| formula | space group | method | electron density of states mass [m_e] | effective density of conduction states at 300 K [per cm³] | distance to the next conduction band [eV] | hole mass [m_e] | hole density of states mass [m_e] | effective density of valence states at 300 K [per cm³] |
|---|---|---|---|---|---|---|---|---|
| C15H10F5NO | Cc, monoclinic | r2SCAN+rVV10 | 15 | 1.5e+21 | 0.00 | 13 | 6.7 | 4.4e+20 |